rev-vdW-DF2 gives rock-salt nickel oxide (-1.5% (001) biaxial strain) (remark: not the ground state) a net spin moment of 0.54 μB per atom.

PBE predicts that Zr9Mn7Tl2In12 (Fm-3m) has a net spin moment of 0.27 μB per atom.

r²SCAN gives ZrTiCr2N4 (P2/m) (remark: doubtful) a net spin moment of 0.51 μB per atom.

In the lab, unstrained Fe3O4 (inverse spinel, Fd-3m) shows a saturation moment per atom of 0.586 μB (low temperature). LDA predicts that magnetite (iron(II,III) oxide) (Fd-3m) (-1% strain applied along the [001] axis) has a net spin moment of 0.57 μB per atom.